Computed values

Ti2VPt5 (space group Ibam, no. 72), (101) face by r²SCAN → surface energy per unit area 1.9 J m-2
Zr2ZnAl3 (space group R-3m, no. 166), (11-20) face by r²SCAN → surface energy per unit area 1.9 J m-2
TiCoRuAl (space group F-43m, no. 216), (331) face, NM calculation by r²SCAN (remark: may be polar) → surface energy per unit area 3.0 J m-2
Y3Ni2Zn9 (space group Immm, no. 71), (011) face, NM calculation by r²SCAN → surface energy per unit area 1.3 J m-2
TaTc (space group Pm-3m, no. 221), (210) face by r²SCAN → surface energy per unit area 3.5 J m-2
Cs2LiLuCl6 (space group Fm-3m), (110) surface by r²SCAN → surface energy per unit area 0.2 J m-2
Rb2CuTaS4 (space group Fddd, no. 70), (013) face by r2SCAN+rVV10 → surface energy per unit area 0.3 J m-2
WNi3 (space group I4/mmm, no. 139), (001) face, NM calculation by r²SCAN → surface energy per unit area 3.0 J m-2